| Formula | Space group | Functional | net magnetic moment μ [μ_B/atom] |
|---|---|---|---|
| zirconium niobium carbide Zr2Nb2C3 | C2/m | r²SCAN | 0.00 |